Calculations on Ir₁₂Rh₃Fe (space group No. 123) with r2SCAN meta-GGA yield an iron electric field gradient (V_zz) of 0.57 ×10²¹ V/m² and a η_Q(Fe) of 0.47.
With r²SCAN shifted to the HSE06 gap with spin–orbit coupling, we obtain for BiY₂H₃ (space group No. 12) an index of refraction at 13° to the a-axis for a wavelength of 589 nm of 3.33, a refractive index at 589 nm for light polarized along b of 3.11 and a n(589 nm) at 11° from c of 4.13.
Calculations on BiPd₉Zr₂ (space group No. 123) with r2SCAN meta-GGA yield a mean atoms-in-molecules (AIM) basin volume for Zr of 12.4 Å^3, a mean atoms-in-molecules (AIM) basin volume for Pd of 17.0 Å^3 and a mean atoms-in-molecules (AIM) basin volume for Bi of 19.4 Å^3.
Calculations on PuMgBr₄ (space group No. 10) with r²SCAN+rVV10 yield a site-projected magnetic moment of Pu of 5.38 μ_B.
With r²SCAN+U, we obtain for Sc₂Cu₂Ra₄O₉ (space group No. 69) a minimum Cu–O interatomic distance of 1.82 Å, a minimum Sc–O interatomic distance of 2.10 Å and a minimum Ra–O interatomic distance of 2.77 Å.
With r²SCAN+rVV10, we obtain for C₈H₁₂HgN₂S₂ (space group No. 15) a minimum N–H interatomic distance of 1.02 Å, a minimum H–C interatomic distance of 1.08 Å, a C–C nearest-neighbor distance of 1.39 Å, a minimum C–S interatomic distance of 1.77 Å and a minimum Hg–S interatomic distance of 2.42 Å.
Calculations on AlMg₄Ba₂Ge₃ (space group No. 115) with r2SCAN meta-GGA yield a ħω_p (intraband, unscreened) of 3.57 eV, a minimum principal-axis bare plasma energy ħω_p,min of 0.84 eV, a lowest bulk plasmon energy of 11.75 eV, a solar absorptivity of the opaque material of 52 %, a fraction of daylight transmitted by a 10-nm-thick film of 28 % and a hyperbolic bandwidth of 0.15 eV.
Calculations on InRu₂La₂ (space group No. 71) with r2SCAN meta-GGA yield an ε″ (interband, 0.5 eV) of 45, an ε″ (interband, 0.75 eV) of 38, an ε″ (interband, 1 eV) of 35, an ε″ (interband, 1.25 eV) of 32, an ε″ (interband, 1.5 eV) of 26 and an ε″ (interband, 2 eV) of 21.
With r2SCAN meta-GGA, we obtain for SrNi2Sn (space group P63/mmc) a Sr 4d PDOS at E_F (states/eV/Sr atom) of 0.28, a Ni 3d PDOS at E_F (states/eV/Ni atom) of 0.65, a Sn 5s PDOS at E_F (states/eV/Sn atom) of 0.022 and a Sn 5p PDOS at E_F (states/eV/Sn atom) of 0.46.
Calculations on IrSe₂F (space group No. 12) with HSE06 hybrid DFT yield a theoretical minimum direct band gap of 1.42 eV, a theoretical SOC-corrected band gap of 1.13 eV and a theoretical lowest direct bandgap including spin-orbit interaction of 1.39 eV.
Calculations on TiCoTlS₃ (space group No. 11) with r2SCAN meta-GGA yield a hole effective mass m_h* at 2° from the (100) normal of 1.9 m0, a hole effective mass along the b axis of 2.3 m0 and a hole effective mass at 2° from the c axis of 6.4 m0.
Calculations on ZrGeTe3Se (space group Cmc21) with r²SCAN+rVV10 yield an average net Bader charge per Zr atom of 1.75 e, an average net Bader charge per Ge atom of 0.22 e, an average net Bader charge per Te atom of -0.44 e and an average net Bader charge per Se atom of -0.65 e.
Calculations on C₁₂H₁₇ClN₂OS (space group No. 2) with r²SCAN+rVV10 yield an electron DOS effective mass of 9.7 m0, an effective DOS N_c (T = 300 K) of 7.6e+20 per cm³, an energy offset of the second conduction band from the first of 0.01 eV, a hole density-of-states effective mass of 16 m0, an effective DOS N_v (T = 300 K) of 1.6e+21 per cm³ and an energy separation between the two highest valence bands of 0.33 eV.
With r2SCAN meta-GGA, we obtain for CuLuCaSe₃ (space group No. 63) a theoretical minimum direct band gap of 1.57 eV.
Calculations on Al₂SbAs (space group No. 115) with r²SCAN+rVV10 yield an effective hole mass parallel to the ab plane of 0.32 m0 and a c-axis hole mass m_h,c of 0.50 m0.
Calculations on Y₂LaRb₃S₆ (space group No. 12) with r²SCAN+rVV10 yield a V/N of 28.1 Å³ per atom.